a-Ta$_{2}$O$_{5}$ (4.7 OH/nm²), C atom (in C4H10AlO; bonded to 3 H and C; one of 2 alike) of the adsorbed product of the step O-H* + AlMe2(OiPr) → O-AlMe(OiPr)* + CH4, coverage 0.79 × 10¹⁴ cm⁻²
functional: r2SCAN+rVV10
remark: one small patch, and a learned potential made the glass; the surface is metastable, as it has a lower form; the product may have lower forms
d_C-H: 1.09 Å
r(C-C): 1.52 Å
height relative to the topmost heavy atom of the surface before adsorption: 2.9 Å